Formula  Symmetry  System  Theory  Remark  Result
W2MoS4Te2  Cm, No. 8  2D sheet, 1L nanosheet  DFT-LDA  -  direction-averaged hole mass m_h (harmonic mean) 4.746 mₑ
Rb2PbGe2Se4  C2/m  -  GGA-PBEsol  doubtful  direction-averaged hole mass m_h (harmonic mean) 0.463 mₑ
Sr2Te5Se  Cmm2, No. 35  -  mTASK  -  direction-averaged hole mass m_h (harmonic mean) 1.486 mₑ; median energy of optical excitations 4.044 eV
KMnCl3  P2_1/m, No. 11  -  HISS  not the ground state; doubtful  direction-averaged hole mass m_h (harmonic mean) 1.327 mₑ
Hf4ZrSe10  C2/m, No. 12  -  r2SCAN+D3(BJ)  -  direction-averaged hole mass m_h (harmonic mean) 0.551 mₑ
ScHfTaO6  P4_2nm, No. 102  -  MS0  -  direction-averaged hole mass m_h (harmonic mean) 2.064 mₑ
CsRb3Cd2Pb2  Pm  -  EV93  -  direction-averaged hole mass m_h (harmonic mean) 1.266 mₑ
SrMg5P4  P-3m1, No. 164  -  r2SCAN+D3(BJ)-ATM  -  direction-averaged hole mass m_h (harmonic mean) 0.364 mₑ
Ba4TeSeH4  Cmmm, No. 65  -  TASK  doubtful  direction-averaged hole mass m_h (harmonic mean) 1.692 mₑ
Cs2SeF4Cl2  I4/m, No. 87  -  GGA-PBEsol  -  direction-averaged hole mass m_h (harmonic mean) 3.404 mₑ; isotropic shear modulus μ (Hill approximation) 3.86 GPa; aggregate Young's modulus Y (VRH) 8.08 GPa; elastic modulus C11 12.98 GPa; elastic modulus C12 -1.38 GPa
Mg4ZnCd3Te8  C2  -  GGA-PBEsol  -  direction-averaged hole mass m_h (harmonic mean) 0.289 mₑ; ΔH_mix relative to MgZnTe2 (I-42d) and MgCdTe2 (I-42d) 2.622 meV/atom
Hf2SSe3  Pmn2_1, No. 31  2D sheet, 1L nanosheet  optB88-vdW  -  direction-averaged hole mass m_h (harmonic mean) 0.188 mₑ
Nb2VGa3F18  P-1, No. 2  -  WC  doubtful  direction-averaged hole mass m_h (harmonic mean) 1.034 mₑ
CaCu2SiSe3Te  Cm  -  r²SCAN  -  direction-averaged hole mass m_h (harmonic mean) 0.555 mₑ
CuAgAl2S2Te2  P1  -  vdW-DF-cx  -  direction-averaged hole mass m_h (harmonic mean) 0.384 mₑ
Sr6AsPSb2  Pmm2, No. 25  -  HLE17  -  direction-averaged hole mass m_h (harmonic mean) 0.970 mₑ